the aqueous half-reaction [CrOF4(OH)]⁻ + 3 H⁺ + 3 e⁻ ⇌ [CrF4(H2O)2]⁻ was studied in ωB97M-V/SMD//B3LYP-D4 with 12 explicit outer waters (remark: the method's mean absolute error on like measurements is 0.19 V; a relaxation didn't converge; a species often fell apart among outer waters), where its E° vs SHE equals 2.55 V.
the aqueous half-reaction [Cu(S2O3)(H2O)3] + e⁻ ⇌ [Cu(S2O3)(H2O)3]⁻ (ligand, in any protonation state: thiosulfate) was studied in ωB97M-V/C-PCM//B3LYP-D4 with no outer waters and a literature proton hydration energy (remark: the same calculation in ωB97M-V/SMD missed its lab check), where its E° vs SHE equals 0.66 V.
the aqueous half-reaction [Cu(C2H6O7P2)(H2O)3] + e⁻ ⇌ [Cu(C2H6O7P2)(H2O)]⁻ + 2 H2O (ligand, in any protonation state: 1-hydroxyethane-1,1-diphosphonate) was studied in ωB97M-V/C-PCM//B3LYP-D4 with no outer waters and a literature proton hydration energy (remark: the same calculation in ωB97M-V/SMD missed its lab check), where its E° vs SHE equals 0.35 V.
Within PBE0-D3(BJ)/SMD//B3LYP-D4 with 12 explicit outer waters, the aqueous half-reaction [Fe(C2H9N2)(OH)(H2O)4]³⁺ + e⁻ ⇌ [Fe(C2H8N2)(H2O)4]²⁺ + H2O (ligand, in any protonation state: ethylenediamine) (remark: the method's mean absolute error on like measurements is 0.19 V) is found to have an E° vs SHE of 0.85 V.
the aqueous half-reaction [Ru(NO3)(H2O)5]²⁺ + e⁻ ⇌ [Ru(NO3)(H2O)5]⁺ (ligand, in any protonation state: nitrate) was studied in r²SCAN-D4/SMD//B3LYP-D4 with no outer waters and a literature proton hydration energy (remark: the same calculation in ωB97M-V/SMD missed its lab check; the method's mean absolute error on like measurements is 0.26 V), where its E° vs SHE equals 0.40 V.
Within ωB97M-V/C-PCM//B3LYP-D4 with no outer waters and a literature proton hydration energy, the aqueous half-reaction [Co(H3SiO4)(H2O)5]²⁺ + e⁻ ⇌ [Co(H3SiO4)(H2O)5]⁺ (ligand, in any protonation state: silicate) (remark: the same calculation in ωB97M-V/SMD missed its lab check) is found to have an E° vs SHE of 2.54 V.
the 2-electron reduction of [Pt(OH)₃(H₂O)₃]⁺ to [Pt(OH)₃(H₂O)]⁻ and 2 H₂O in aqueous solution was studied in ωB97M-V/C-PCM//B3LYP-D4 with no outer waters and a literature proton hydration energy (remark: the same calculation in ωB97M-V/SMD missed its lab check), where its E° vs SHE equals 0.83 V.
the aqueous half-reaction [Cu(C6H5N3)(H2O)5]²⁺ + e⁻ ⇌ [Cu(C6H5N3)(H2O)2]⁺ + 3 H2O (ligand, in any protonation state: benzotriazole) was studied in ωB97M-V/C-PCM//B3LYP-D4 with no outer waters and a literature proton hydration energy (remark: the same calculation in ωB97M-V/SMD missed its lab check; a structure keeps a stray imaginary mode), where its E° vs SHE equals 1.03 V.